Simulation summary

crystal	case	method	remark	result
Ge	diffusion of interstitial hafnium, path: the lowest for long-range travel, charge +2	HSE06	the same calculation in r2SCAN missed its lab check	lowest principal component of the activation elastic dipole tensor, transition state minus the orientation average of the ground state (positive if the crystal expands) 4.8 eV; intermediate principal value of the saddle-point elastic dipole tensor relative to the orientation-averaged ground state (positive = expansive) 6.6 eV; largest principal value of the saddle-point elastic dipole tensor relative to the orientationally averaged ground-state dipole tensor (positive for lattice expansion) 6.6 eV
ZnO(10-10) (wurtzite, clean surface)	N atom (in C9H24HfN3; bonded to 2 C and Hf) of the adsorbed product of the step Hf(NEtMe)4 → Hf(NEtMe)3* + NEtMe*, θ = 0.75 nm⁻²	HSE06 ΔSCF on r²SCAN+rVV10 geometries	its lab check passed, but had no case like this; the product may have lower forms	EB(N 1s) (adsorbate-free surface E_vac = 0, calibrated to one experimental line) 402.84 eV